| formula | system | theory | lowest Wiberg bond order from Co to the ligand's ring N | highest Wiberg bond order from Co to the ligand's ring N | bond order between cobalt and coordinated OH⁻ from Wiberg analysis | Wiberg bond index for Co–O(aqua) |
|---|---|---|---|---|---|---|
| Co(CH2N5)2(OH)(H2O)⁻ (aq) | tetrahedral, quartet, ligand bound by 2 ring N; ligand, in any protonation state: 5-aminotetrazolate | ωB97M-V/SMD//B3LYP-D4 with no outer waters | 0.27 | 0.28 | 0.37 | 0.17 |